formula & space group & case & functional & result \\
\hline
orthorhombic BiNb3SbTe5 & Fmm2 & temperature: 600, bands: hse06, carriers: holes, doping: 19 & strained cells' levels (r²SCAN, without spin-orbit coupling) & deformation potential E_def of the valence band 1.2 eV \\
LaBiO4 & C2/c & - & HSE06 & calculated minimum direct band gap 2.73 eV; calculated band gap with SOC 2.72 eV; ρ 7.74 g/cc; E_compound − E_competing phases 36 meV atom⁻¹ \\
La2TiTaO3N3 & Pc & - & Meep, on r²SCAN with the gap of HSE06 & flat-lens zone efficiency η under 532 nm illumination 80 % \\
hexagonal TiP & P63/mmc & - & r2SCAN & atomic volume 15 Å^3/atom \\
monoclinic LiNi12O13 & C2/m & - & r2SCAN & ρ 6.59 g/cc; E_compound − E_competing phases 10 meV atom⁻¹; cohesive energy of the solid 4.85 eV per atom; density of states at the Fermi level 0.25 per eV per atom \\
monoclinic LaScSi2O4N2 & C2/c & - & HSE06 & calculated bandgap 4.8 eV \\
monoclinic Pm5Ni2 & C2/c & - & phonons alone in r²SCAN, at 300 K & electron MFP at 300 K from r²SCAN 1.2 nm \\
tetragonal Mo2TcSi(001) surface & P42/mmc & - & r2SCAN & surface energy 2.5 J/m² \\
monoclinic Cs2SrSiS4 & P21/c & temperature: 300 & HSE06 & κ_L,c (300 K, BTE, HSE06) 0.45 W/m-K \\
Si(SeO3)2 & Pa-3 & - & r²SCAN+rVV10 & ρ 4.36 g/cc; E_compound − E_competing phases 2 meV atom⁻¹; cohesive energy of the solid 4.55 eV per atom \\
cubic Pb3GeTe4 & I-43m & - & HSE06 & calculated minimum direct band gap 1.17 eV \\
orthorhombic YAg3 & Pmmn & - & r2SCAN & total magnetic moment per atom 0.0 Bohr magnetons per atom \\
triclinic PaTa2B3O12(110) surface & P-1 & - & r2SCAN & surface energy 0.7 J/m² \\
triclinic Al2Si2O7 & P-1 & - & r2SCAN & Debye sound velocity 5.79 km s⁻¹; maximum speed of sound in any direction 10.51 km s⁻¹; slowest speed of sound in any crystal direction 4.44 km s⁻¹; polycrystalline specific acoustic impedance ρv_L 29.6 MRayl; minimum lattice thermal conductivity at 300 K (Cahill model) 1.57 W/m-K \\
monoclinic Cr2O4F & C2/c & - & r2SCAN & bulk modulus 50 GPa \\
triclinic Cs3Al3OSe4S & P-1 & - & DD-r²SCANH with spin-orbit coupling & lowest direct band-to-band transition energy minus band gap in DD-r2SCANH 0.00 eV \\